Computed values

## single H₂O molecule on a free-standing h-BN monolayer with a pore formed by removing one six-membered ring and passivating each of the 6 edge atoms with one H
r2SCAN+rVV10 results
remark: r2SCAN+rVV10 missed its lab check on the few such cases measured
ΔE (free gas → permeation TS): 0.72 eV
energy of the physisorbed state relative to the separated adsorbate and surface: -0.232 eV
permeation barrier height E(TS) − E(physisorbed): 0.95 eV

## one CO molecule on free-standing graphene with a single-ring six-atom vacancy cluster edged by 6 C-H groups (one H per rim carbon)
RPBE-D3(0) on r2SCAN+rVV10 geometries results
remark: r2SCAN+rVV10 missed its lab check on the few such cases measured; partly strain, at r2SCAN+rVV10's lattice constant
ΔE (free gas → permeation TS): 1.53 eV
permeation barrier height E(TS) − E(physisorbed): 1.72 eV

## one Ar atom on free-standing pristine monolayer InSe
RPBE-D3(0) on r2SCAN+rVV10 geometries results
remark: r2SCAN+rVV10 missed its lab check on the few such cases measured; partly strain, at r2SCAN+rVV10's lattice constant
ΔE (free gas → permeation TS): 5.30 eV
permeation barrier height E(TS) − E(physisorbed): 5.37 eV
height of the highest peak of the crossing energy profile above the well within the opening: 2.71 eV

## one He atom on free-standing monolayer h-BN with a four-atom hole (one N and its three neighbours) whose 6 rim atoms are replaced by O
rev-vdW-DF2 on r2SCAN+rVV10 geometries results
remark: r2SCAN+rVV10 missed its lab check on the few such cases measured; partly strain, at r2SCAN+rVV10's lattice constant
ΔE (free gas → permeation TS): 0.133 eV
permeation barrier height E(TS) − E(physisorbed): 0.158 eV

## one Ne atom on free-standing monolayer h-BN with a single N vacancy, the relaxed defect's two sides differ, and one is called the upper
r2SCAN+rVV10 results
remark: r2SCAN+rVV10 missed its lab check on the few such cases measured
ΔE (free gas → permeation TS): 6.01 eV
adsorption energy (in its physisorption well on the upper side, negative if bound): -0.061 eV
barrier to pass through the sheet from its physisorption well on the upper side: 6.07 eV

## one H2O molecule on free-standing monolayer 1H-MoS2 with two S vacancies, one in each face and as close as they can be
RPBE-D3(0) on r2SCAN+rVV10 geometries results
remark: r2SCAN+rVV10 missed its lab check on the few such cases measured; one such state, which may not be the lowest
energy relative to the free gas (dissociated and chemisorbed): -1.24 eV

## lone NH₃ molecule on a substrate-free, pristine SiO₂ sheet with the hexagonal bilayer structure
RPBE-D3(0) on r2SCAN+rVV10 geometries results
remark: r2SCAN+rVV10 missed its lab check on the few such cases measured; partly strain, at r2SCAN+rVV10's lattice constant
ΔE (free gas → permeation TS): 1.01 eV
permeation barrier height E(TS) − E(physisorbed): 1.13 eV
height of the highest peak of the crossing energy profile above the well within the opening: 1.04 eV

## one Xe atom on free-standing graphene with a ten-atom hole (two fused rings) whose 8 rim atoms each carry one H
rev-vdW-DF2 on r2SCAN+rVV10 geometries results
remark: r2SCAN+rVV10 missed its lab check on the few such cases measured; partly strain, at r2SCAN+rVV10's lattice constant
ΔE (free gas → permeation TS): 0.59 eV
permeation barrier height E(TS) − E(physisorbed): 0.75 eV

## one Ar atom on free-standing pristine graphene
r2SCAN+rVV10 results
remark: r2SCAN+rVV10 missed its lab check on the few such cases measured; bonds of the sheet break open
ΔE (free gas → permeation TS): 18.95 eV
permeation barrier height E(TS) − E(physisorbed): 19.05 eV

## one Ar atom on free-standing monolayer h-BN with a six-atom hole (one ring) whose 6 rim atoms each carry one H
HSE06-D3(BJ) on r2SCAN+rVV10 geometries results
remark: r2SCAN+rVV10 missed its lab check on the few such cases measured; partly strain, at r2SCAN+rVV10's lattice constant
ΔE (free gas → permeation TS): 1.79 eV
permeation barrier height E(TS) − E(physisorbed): 1.88 eV